Simulation summary

Q: What does HSE06 give for BaMgSn (P6₃/mmc, hexagonal)?
A: The calculated band gap is 0.13 eV.